Relaxed structures from a DFT study of interstitial H near the interface of Al2O3 on In-terminated InAs(001)

They can include metastable forms and reference structures, such as a clean host or a free molecule. Learned potentials proposed many of the starting structures, and made any amorphous part.

A periodic cell (Al62As40H3In48O104, charge -1), relaxed in r2SCAN:
257
Lattice="12.2171 0 0 0 12.2171 0 -0.1269 -0.2775 28.9809" pbc="T T T"
In 3.33 5.499 0.032
In 12.046 2.653 0.14
In 2.692 0.215 0.197
H 1.19 1.402 0.317
In 6.104 2.779 0.444
In 6.35 8.743 0.509
In 11.937 9.066 0.489
In 8.941 6.132 0.597
In 9.169 11.907 0.571
As 1.377 4.436 1.558
As 4.451 7.364 1.652
As 1.452 10.637 1.722
As 4.356 1.475 1.891
As 10.594 1.394 1.971
As 7.454 4.489 1.993
As 7.402 10.634 1.993
As 10.608 7.472 2.094
In 2.974 9.025 3.169
In 2.843 3.048 3.316
In 0.039 5.942 3.343
In 5.884 -0.03 3.437
In 9.049 2.976 3.4
In 5.915 6.003 3.43
In 9.037 9.095 3.415
In -0.013 12.114 3.384
As 7.508 1.437 4.924
As 1.451 1.452 4.918
As 4.384 4.485 4.941
As 10.661 4.455 4.889
As 1.511 7.536 4.85
As 7.494 7.543 4.907
As 4.425 10.516 4.861
As 10.618 10.601 4.911
In 12.104 2.917 6.445
In 5.963 2.954 6.421
In 9.072 5.992 6.353
In 12.126 9.012 6.377
In 5.995 9.062 6.427
In 2.952 12.087 6.391
In 9.05 12.106 6.416
In 2.944 6.039 6.485
As 7.534 4.485 7.914
As 10.583 7.49 7.927
As 1.415 10.569 7.914
As 4.474 1.383 7.95
As 10.557 1.414 7.967
As 1.401 4.462 7.97
As 4.521 7.531 7.994
As 7.519 10.589 7.969
In 9.046 9.014 9.449
In 2.996 9.109 9.438
In 12.091 12.075 9.436
In 2.935 2.913 9.456
In 9.025 2.957 9.463
In 12.047 5.933 9.491
In 6.034 5.965 9.505
In 6.01 12.123 9.516
As 1.47 7.492 10.845
As 1.382 1.393 10.986
As 7.528 1.465 11.043
As 4.5 4.38 10.994
As 7.558 7.49 11.036
As 10.584 10.549 10.961
As 4.46 10.625 11.047
As 10.536 4.401 11.084
In 2.931 5.96 12.392
In 0.003 9.018 12.358
In 9.076 -0.115 12.479
In 5.991 9.026 12.515
In 2.928 -0.03 12.566
In 12.064 2.822 12.584
In 5.982 2.916 12.647
In 9.077 5.997 12.627
As 4.355 7.507 13.921
As 10.814 7.51 13.907
As 1.419 4.436 13.972
As 1.384 10.578 13.987
As 7.466 10.669 13.954
As 10.62 1.226 14.198
As 4.43 1.394 14.225
As 7.433 4.536 14.2
In 9.174 9.144 15.166
In 8.733 2.588 15.376
In 3.165 3.299 15.531
In -0.014 5.949 15.53
In 2.901 9.133 15.539
In 5.704 6.008 15.645
H 8.205 7.697 15.629
In 11.971 11.671 15.739
In 5.848 11.878 15.732
O 7.156 1.332 16.017
O 4.707 10.084 16.135
O 10.971 9.892 16.267
O 3.987 5.016 16.522
O 10.874 5.107 16.754
O 6.364 7.544 16.934
O 1.366 6.708 16.994
O 1.162 0.058 17.231
O 3.754 7.7 17.15
Al 5.142 8.762 17.231
O 2.371 2.607 17.335
O 8.286 9.786 17.282
O 8.899 2.66 17.422
O 1.715 9.617 17.492
Al 3.009 6.101 17.602
O 9.716 7.707 17.594
Al 7.927 8.047 17.61
Al 9.771 5.931 17.743
Al 7.225 1.347 17.786
O 11.432 1.765 17.771
O 8.122 5.323 17.797
Al 0.905 1.676 17.916
Al 10.701 9.183 17.853
O 5.978 0.067 17.956
Al 1.299 8.063 18.142
O 8.631 0.448 18.438
Al 1.828 11.134 18.401
Al 8.641 10.941 18.542
Al 8.171 3.773 18.57
O 5.693 9.622 18.619
Al 9.956 1.746 18.698
O 6.685 2.776 18.747
O 10.405 10.657 18.802
O 11.962 8.444 18.915
O 3.399 11.47 18.928
Al 2.918 3.12 18.967
O 2.589 4.86 18.958
Al 5.074 11.228 19.021
O 2.4 7.341 19.314
O 7.542 7.68 19.337
O 5.504 5.108 19.453
O 9.983 5.873 19.487
O 1.569 2.109 19.573
O 9.167 3.033 19.852
Al 6.344 6.494 19.937
O 0.757 11.508 19.895
O 8.016 10.207 19.969
O 4.198 2.625 20.111
Al 5.77 3.521 20.083
Al 6.542 9.155 20.221
Al 11.163 11.504 20.157
O 10.58 0.929 20.291
O 0.201 6.168 20.333
O 11.519 3.382 20.434
Al 1.913 5.677 20.432
O 5.237 7.818 20.352
Al 11.101 5.026 20.535
Al 11.603 7.809 20.566
Al 3.53 7.9 20.558
O 5.521 10.774 20.784
Al 9.03 6.598 20.852
Al 0.798 2.78 21.006
O 9.865 8.142 20.969
O 2.952 9.416 21.233
Al 10.048 2.385 21.349
O 7.429 6.068 21.286
Al 1.517 -0.082 21.431
Al 8.904 9.722 21.448
O 3.07 6.491 21.506
O 10.591 10.516 21.52
O 3.271 0.066 21.646
O 6.673 3.569 21.603
O 1.695 4.197 21.554
O 5.888 1.084 21.702
Al 4.188 1.637 21.682
O 10.073 5.492 21.872
O 7.336 8.791 21.949
O 0.27 8.27 21.958
Al 4.075 10.634 21.961
O 0.803 1.393 22.072
O 8.732 1.666 22.335
Al 6.586 11.751 22.289
O 8.259 11.157 22.367
Al 1.639 9.302 22.507
O 0.844 10.912 22.495
Al 7.044 2.176 22.658
Al 7.046 5.134 22.759
O 10.946 2.981 22.885
O 3.767 2.7 22.963
O 5.237 5.15 22.987
Al 4 6.402 22.982
O 4.815 7.915 23.141
Al 11.399 10.755 23.099
O 5.361 10.923 23.197
Al 1.483 4.53 23.348
O 0.121 5.584 23.343
Al 8.977 0.207 23.45
O 10.837 0.224 23.439
Al 6.527 8.144 23.412
Al 12.048 1.707 23.615
O 8.42 4.307 23.551
Al 10.434 4.91 23.574
O 3.05 10.337 23.611
O 7.157 0.584 23.823
Al 0.017 7.371 23.771
O 1.835 8.121 23.772
Al 4.734 3.732 23.954
O 2.823 5.509 24.048
O 7.189 6.597 24.02
O 6.27 2.828 24.218
O 11.479 9.354 24.171
O 0.976 3.14 24.285
O 10.471 6.679 24.286
Al 4.287 11.257 24.507
O 9.035 11.343 24.94
Al 2.752 9.054 24.989
O 6.616 9.095 24.968
O 4.481 0.621 25.138
O 0.637 0.861 25.07
Al 8.34 3.623 25.172
O 10.097 4.082 25.32
Al 6.433 1.265 25.395
O 4.584 4.614 25.549
Al 7.579 10.473 25.52
O 0.371 7.448 25.646
Al 3.385 5.908 25.727
O 3.663 7.688 25.735
Al 7.334 6.391 25.826
O 1.482 9.966 25.835
O 8.157 2.012 25.931
Al 1.333 2.378 25.863
Al 12.031 9.217 25.88
O 4.26 10.127 25.853
Al 10.485 6.863 26.02
Al 0.933 11.662 26.11
O 7.261 4.61 26.212
Al 5.266 8.458 26.23
O 6.537 11.724 26.202
O 11.567 10.923 26.445
O 2.899 2.645 26.475
O 8.793 7.093 26.496
Al 9.853 11.166 26.539
Al 3.903 1.285 26.701
O 5.943 6.934 26.683
O 5.587 2.208 26.783
Al 5.644 3.997 26.79
Al 10.961 3.959 26.834
O 10.784 8.411 26.939
O 8.535 9.968 26.894
O 11.443 5.649 27.042
O 2.101 0.202 27.128
O 0.183 2.969 27.061
O 2.301 5.665 27.088
Al 0.76 6.585 27.17
Al 5.227 11.019 27.165
Al 8.788 1.773 27.601
O 9.63 0.233 27.659
Al 9.146 8.571 27.759
O 5.607 9.428 27.756
O 4.436 0.077 27.988
O 10.034 2.973 27.978
H 9.197 5.128 28.098
O 5.004 4.245 28.422
O 0.943 7.61 28.517
O 7.636 1.438 28.862
O 10.031 9.799 28.948
O 8.075 7.762 28.958

A periodic cell (Al62As40H3In48O104, charge -1), relaxed in r2SCAN:
257
Lattice="12.2171 0 0 0 12.2171 0 -0.1269 -0.2775 28.9809" pbc="T T T"
O 10.142 9.76 0.012
In 2.643 0.23 0.317
In 6.274 8.758 0.524
In 8.93 6.131 0.621
In 12.059 8.842 0.634
In 6.115 3.05 0.672
In 8.767 0.243 0.761
H 9.632 9.758 0.833
As 1.4 4.184 1.436
As 4.409 7.332 1.642
As 1.447 10.587 1.786
As 4.413 1.456 1.871
As 10.723 1.458 1.943
As 7.431 10.611 1.986
As 7.543 4.583 2.179
As 10.607 7.364 2.193
In 2.987 8.981 3.247
In 2.855 2.994 3.335
In 0.113 5.754 3.312
In 12.164 12.046 3.428
In 9.174 2.986 3.494
In 5.862 6.064 3.497
In 9.064 9.047 3.529
In 5.898 12.146 3.493
As 1.489 7.457 4.832
As 1.441 1.41 4.918
As 7.546 1.427 4.91
As 4.378 4.454 4.946
As 4.431 10.501 4.901
As 10.711 4.468 4.986
As 7.47 7.551 4.974
As 10.615 10.577 4.979
In 5.983 2.937 6.428
In 9.069 5.991 6.417
In 12.156 8.956 6.407
In 2.953 12.081 6.431
In 12.14 2.881 6.503
In 2.937 6.013 6.504
In 5.994 9.08 6.509
In 9.047 12.108 6.47
As 7.53 4.464 7.936
As 1.425 10.543 7.929
As 4.49 1.379 7.959
As 10.574 1.395 8.005
As 1.424 4.441 8.006
As 4.517 7.503 8.012
As 10.59 7.485 7.964
As 7.531 10.594 8.019
In 2.962 2.901 9.489
In 9.037 2.951 9.488
In 6.031 5.946 9.533
In 12.052 5.912 9.514
In 9.059 9.01 9.489
In 3.005 9.091 9.461
In 12.114 12.052 9.466
In 6.015 -0.089 9.551
As 1.474 7.478 10.86
As 1.4 1.382 11.001
As 4.511 4.369 11.034
As 7.563 7.473 11.047
As 10.594 10.547 10.99
As 7.537 1.469 11.068
As 10.544 4.391 11.104
As 4.469 10.613 11.059
In 2.927 5.947 12.412
In 0.012 9.01 12.369
In 9.093 -0.103 12.499
In 5.999 9.013 12.514
In 2.953 -0.03 12.576
In 12.074 2.808 12.591
In 9.08 5.985 12.637
In 6.003 2.917 12.683
As 4.36 7.5 13.925
As 10.822 7.499 13.913
As 7.478 10.659 13.947
As 1.418 4.422 13.992
As 1.397 10.581 13.979
As 10.64 1.23 14.22
As 4.452 1.382 14.248
As 7.452 4.541 14.233
In 9.21 9.162 15.147
In 8.769 2.603 15.392
In 3.17 3.281 15.533
In -0.017 5.937 15.538
In 2.914 9.138 15.509
In 5.696 5.997 15.641
H 8.225 7.731 15.673
In 11.995 11.667 15.725
In 5.886 11.87 15.729
O 7.2 1.326 16.027
O 4.709 10.087 16.141
O 10.994 9.889 16.268
O 3.989 4.996 16.533
O 10.841 5.117 16.75
O 6.357 7.541 16.935
O 1.365 6.686 17.011
O 1.172 0.068 17.233
O 3.745 7.689 17.165
Al 5.131 8.755 17.224
O 8.272 9.831 17.26
O 2.374 2.604 17.353
O 8.935 2.672 17.447
O 1.734 9.621 17.49
Al 3.012 6.083 17.593
O 9.721 7.734 17.606
Al 7.932 8.09 17.557
Al 7.255 1.351 17.789
O 11.461 1.8 17.824
Al 9.767 5.96 17.751
Al 0.925 1.672 17.947
O 8.123 5.341 17.878
Al 10.734 9.186 17.851
O 6.011 0.069 17.964
Al 1.328 8.062 18.13
Al 1.847 11.139 18.385
O 8.658 0.465 18.466
Al 8.656 10.956 18.532
Al 8.209 3.773 18.597
O 5.675 9.617 18.617
Al 9.979 1.756 18.726
O 6.72 2.783 18.749
O 10.418 10.657 18.798
O 11.988 8.441 18.909
O 3.412 11.485 18.932
Al 2.931 3.126 18.964
O 2.599 4.861 18.97
Al 5.086 11.232 19.003
O 2.405 7.345 19.328
O 7.549 7.731 19.292
O 5.487 5.125 19.434
O 10.042 5.902 19.487
O 1.602 2.114 19.619
Al 6.385 6.5 19.848
O 9.212 3.053 19.889
O 0.771 11.528 19.874
Al 5.779 3.54 20.043
O 8.024 10.233 19.965
O 4.23 2.621 20.076
Al 11.18 11.51 20.146
Al 6.563 9.151 20.186
O 10.604 0.933 20.321
O 0.232 6.161 20.347
Al 1.945 5.695 20.436
O 5.271 7.804 20.36
O 11.561 3.376 20.512
Al 11.135 5.019 20.524
Al 11.623 7.799 20.549
Al 3.561 7.904 20.536
Al 9.078 6.598 20.85
O 5.536 10.775 20.775
O 9.883 8.152 20.964
Al 0.86 2.803 21.064
O 7.469 6.048 21.2
O 2.976 9.414 21.224
Al 1.527 -0.052 21.403
Al 10.096 2.386 21.384
Al 8.924 9.725 21.428
O 3.103 6.51 21.507
O 10.596 10.534 21.512
O 3.286 0.079 21.613
Al 4.231 1.624 21.622
O 6.685 3.562 21.565
O 1.738 4.236 21.599
O 5.929 1.06 21.653
O 10.125 5.501 21.87
O 0.279 8.281 21.941
O 7.348 8.796 21.922
Al 4.075 10.647 21.929
O 0.823 1.399 22.118
Al 6.596 11.709 22.245
O 8.768 1.657 22.36
O 0.834 10.936 22.445
O 8.277 11.134 22.381
Al 1.639 9.335 22.47
Al 7.071 2.155 22.597
Al 7.081 5.123 22.669
O 3.831 2.679 22.911
O 10.974 2.98 22.959
O 5.286 5.148 22.991
Al 4.049 6.402 22.96
Al 11.41 10.77 23.081
O 4.825 7.917 23.194
O 5.355 10.916 23.18
Al 1.552 4.602 23.39
O 0.158 5.614 23.43
Al 6.541 8.151 23.366
Al 8.973 0.182 23.473
O 10.841 0.212 23.507
O 8.447 4.317 23.484
Al 10.47 4.941 23.573
O 2.999 10.412 23.587
Al 12.071 1.7 23.66
O 7.149 0.55 23.789
Al 0.023 7.438 23.785
O 1.774 8.239 23.801
Al 4.788 3.702 23.902
O 7.242 6.605 23.907
O 2.902 5.595 24.074
O 6.341 2.821 24.173
O 11.465 9.387 24.159
O 1.111 3.139 24.268
O 10.467 6.727 24.25
Al 4.248 11.322 24.441
O 6.583 9.05 24.969
Al 2.609 9.196 25.045
O 8.929 11.342 24.999
O 4.502 0.692 25.054
Al 8.332 3.619 25.085
O 0.603 0.908 25.229
Al 6.473 1.251 25.318
O 10.056 4.159 25.319
O 4.494 4.4 25.542
Al 7.489 10.446 25.55
Al 7.239 6.348 25.68
O 0.379 7.556 25.663
Al 3.602 5.995 25.755
O 3.476 7.818 25.794
O 4.204 10.17 25.769
O 8.18 2.002 25.863
Al 1.336 2.456 25.873
Al 11.934 9.271 25.887
Al 10.408 6.864 25.976
O 1.388 10.173 25.968
O 7.241 4.597 26.136
Al 5.137 8.448 26.093
O 6.447 11.709 26.235
O 5.617 6.747 26.271
O 8.665 7.053 26.426
Al 0.635 11.78 26.402
O 11.343 10.903 26.48
Al 9.663 11.17 26.624
Al 4.116 1.348 26.657
O 5.677 2.179 26.742
O 2.768 2.321 26.767
Al 5.67 3.963 26.757
Al 10.924 4.039 26.833
O 10.649 8.412 26.848
O 0.205 3.156 26.99
O 2.371 5.651 27.008
O 11.422 5.721 26.994
O 8.403 9.937 26.966
Al 0.811 6.574 27.082
Al 5.112 10.934 27.122
Al 8.748 1.833 27.543
Al 9.027 8.453 27.669
O 5.519 9.323 27.671
O 4.066 -0.068 27.768
O 9.43 0.223 27.756
O 10.071 2.915 27.896
O 0.931 0.351 27.963
H 9.207 5.109 28.123
O 5.066 4.265 28.383
O 0.994 7.499 28.506
In 12.02 2.079 28.822
O 7.576 1.651 28.856
O 7.946 7.683 28.882
In 3.153 5.167 28.971

A periodic cell (Al62As40H3In48O104, charge -1), relaxed in r2SCAN:
257
Lattice="12.2171 0 0 0 12.2171 0 -0.1269 -0.2775 28.9809" pbc="T T T"
In 3.338 5.431 0.039
O 10.663 10.641 0.151
In 2.641 0.251 0.345
In 6.349 8.773 0.53
In 8.978 6.148 0.595
In 12.051 9.019 0.642
In 9.032 0.02 0.723
In 6.191 2.992 0.667
As 1.409 4.21 1.432
As 4.473 7.35 1.639
As 4.426 1.487 1.877
As 1.549 10.608 1.86
As 10.755 1.498 1.969
As 7.455 10.635 1.98
As 7.573 4.601 2.149
As 10.624 7.456 2.106
In 2.874 3.025 3.338
In 0.129 5.84 3.26
In 3.077 8.993 3.284
In 0 12.085 3.433
In 9.187 3.02 3.486
In 5.91 6.072 3.5
In 9.075 9.102 3.466
In 5.932 12.175 3.469
As 1.52 7.484 4.825
As 1.477 1.445 4.935
As 7.573 1.45 4.903
As 4.407 4.476 4.944
As 10.744 4.521 4.945
As 4.495 10.534 4.92
As 10.643 10.596 4.949
As 7.522 7.577 4.954
In 6.006 2.95 6.423
In 9.1 6.013 6.404
In 12.171 8.981 6.39
In 2.985 12.099 6.433
In 9.076 12.12 6.448
In 12.157 2.929 6.482
In 2.956 6.029 6.498
In 6.044 9.088 6.506
As 7.555 4.483 7.923
As 1.442 10.56 7.919
As 4.516 1.396 7.963
As 10.595 1.422 7.979
As 1.444 4.463 8.005
As 4.541 7.521 8.001
As 10.615 7.504 7.958
As 7.566 10.612 8.016
In 3.018 9.101 9.45
In 12.125 12.073 9.448
In 6.035 -0.084 9.546
In 2.973 2.91 9.485
In 9.05 2.958 9.475
In 12.067 5.927 9.511
In 6.047 5.956 9.52
In 9.079 9.02 9.486
As 1.488 7.49 10.859
As 1.408 1.392 10.996
As 4.524 4.381 11.026
As 7.574 7.482 11.041
As 10.61 10.564 10.982
As 7.553 1.476 11.063
As 10.555 4.398 11.094
As 4.48 10.619 11.052
In 2.935 5.952 12.409
In 0.018 9.018 12.364
In 9.101 -0.102 12.497
In 6.001 9.011 12.509
In 2.954 -0.031 12.565
In 12.073 2.809 12.586
In 9.084 5.983 12.628
In 6.008 2.918 12.673
As 4.365 7.5 13.932
As 10.821 7.502 13.905
As 7.481 10.655 13.945
As 1.418 4.424 13.984
As 1.398 10.583 13.98
As 10.642 1.228 14.225
As 4.454 1.378 14.236
As 7.458 4.535 14.228
In 9.2 9.147 15.151
In 8.756 2.585 15.391
In 3.164 3.269 15.522
In -0.028 5.932 15.529
In 2.904 9.131 15.51
In 5.698 5.981 15.637
H 8.214 7.714 15.676
In 11.982 11.648 15.726
In 5.874 11.854 15.722
O 7.184 1.311 16.028
O 4.696 10.075 16.154
O 10.981 9.873 16.28
O 3.983 4.983 16.524
O 10.826 5.106 16.734
O 6.341 7.523 16.947
O 1.35 6.669 17.016
O 1.156 0.047 17.244
O 3.725 7.676 17.18
Al 5.114 8.737 17.232
O 2.36 2.591 17.342
O 8.253 9.811 17.264
O 8.914 2.655 17.447
O 1.717 9.606 17.497
Al 3 6.062 17.579
O 9.707 7.717 17.613
Al 7.918 8.071 17.562
Al 9.749 5.938 17.74
Al 7.232 1.333 17.789
O 11.439 1.778 17.822
Al 0.907 1.658 17.93
O 8.101 5.322 17.864
Al 10.722 9.166 17.862
O 5.985 0.055 17.966
Al 1.316 8.046 18.136
Al 1.826 11.119 18.399
O 8.636 0.444 18.465
Al 8.637 10.936 18.535
Al 8.183 3.757 18.593
O 5.661 9.6 18.625
Al 9.956 1.737 18.722
O 6.693 2.765 18.748
O 10.397 10.635 18.811
O 11.977 8.428 18.925
Al 2.911 3.108 18.959
O 2.582 4.846 18.961
Al 5.067 11.214 19.006
O 3.389 11.457 18.96
O 2.377 7.331 19.347
O 7.538 7.705 19.303
O 5.463 5.102 19.437
O 10.013 5.872 19.477
O 1.579 2.091 19.598
Al 6.359 6.48 19.849
O 9.177 3.028 19.888
O 0.748 11.493 19.895
Al 5.753 3.517 20.046
O 8.006 10.21 19.968
O 4.198 2.604 20.091
Al 6.544 9.131 20.191
Al 11.156 11.488 20.158
O 10.577 0.911 20.322
Al 1.921 5.679 20.424
O 0.206 6.147 20.357
O 5.247 7.786 20.36
O 11.527 3.357 20.492
Al 11.107 5.002 20.52
Al 11.616 7.79 20.567
Al 3.538 7.882 20.551
Al 9.048 6.584 20.831
O 5.518 10.759 20.782
Al 0.82 2.765 21.032
O 9.871 8.131 20.97
O 7.444 6.025 21.198
O 2.953 9.385 21.256
Al 1.504 -0.096 21.423
Al 10.062 2.367 21.377
Al 8.903 9.706 21.432
O 3.074 6.483 21.516
O 10.581 10.509 21.529
O 3.26 0.052 21.645
Al 4.193 1.612 21.645
O 6.657 3.543 21.571
O 1.703 4.198 21.568
O 5.89 1.045 21.673
O 10.089 5.48 21.861
O 7.326 8.779 21.926
Al 4.06 10.623 21.933
O 0.273 8.25 21.976
O 0.795 1.369 22.099
Al 6.569 11.693 22.251
O 8.735 1.642 22.36
O 8.252 11.123 22.375
Al 1.639 9.303 22.532
O 0.819 10.901 22.484
Al 7.038 2.138 22.605
Al 7.054 5.103 22.667
O 3.788 2.671 22.935
O 10.948 2.95 22.942
O 5.253 5.127 22.991
Al 4.019 6.379 22.969
Al 11.389 10.738 23.105
O 4.795 7.898 23.187
O 5.333 10.89 23.188
Al 1.495 4.546 23.346
O 0.121 5.58 23.409
Al 6.511 8.145 23.372
Al 8.951 0.168 23.465
O 10.82 0.19 23.509
O 8.422 4.302 23.494
Al 12.047 1.668 23.642
Al 10.439 4.923 23.563
O 2.986 10.353 23.618
O 7.128 0.532 23.8
Al -0.021 7.406 23.765
Al 4.757 3.696 23.917
O 7.198 6.586 23.896
O 1.741 8.191 23.872
O 2.831 5.539 24.045
O 6.297 2.801 24.173
O 1.062 3.101 24.25
O 10.451 6.707 24.24
O 11.441 9.347 24.185
Al 4.235 11.277 24.461
O 6.586 9.058 24.968
O 8.919 11.32 24.986
O 4.469 0.653 25.064
Al 8.339 3.593 25.093
Al 2.648 9.138 25.081
O 0.631 0.852 25.198
Al 6.458 1.25 25.328
O 10.06 4.137 25.312
O 4.487 4.477 25.556
Al 7.472 10.461 25.552
Al 3.391 5.912 25.73
Al 7.264 6.307 25.656
O 0.245 7.479 25.695
Al 1.307 2.414 25.849
O 3.549 7.717 25.785
O 4.197 10.118 25.797
O 8.162 1.987 25.875
Al 11.928 9.243 25.916
Al 10.514 6.856 25.974
O 1.396 10.093 25.997
O 7.234 4.567 26.119
Al 5.191 8.407 26.165
O 6.43 11.71 26.244
O 8.729 6.991 26.319
O 11.358 10.893 26.413
Al 0.669 11.737 26.38
O 5.843 6.831 26.484
Al 9.684 11.168 26.594
Al 4.09 1.348 26.651
O 5.642 2.196 26.721
O 2.752 2.34 26.727
Al 5.66 3.987 26.771
Al 10.897 4.007 26.843
O 0.157 3.086 26.962
O 10.62 8.417 26.97
O 8.416 9.944 26.977
O 2.27 5.624 27.055
O 11.394 5.682 27.075
Al 5.095 10.941 27.14
Al 0.749 6.572 27.178
Al 8.904 8.344 27.456
Al 8.734 1.82 27.573
O 9.505 0.251 27.69
O 5.536 9.355 27.71
O 4.036 -0.062 27.764
O 10.025 2.944 27.933
O 0.912 0.283 27.962
H 9.07 5.133 28.06
O 5.075 4.237 28.405
O 0.954 7.659 28.465
In 12.025 2.072 28.83
H 11.172 11.007 28.786
O 7.594 1.544 28.871
O 8.084 7.787 28.885
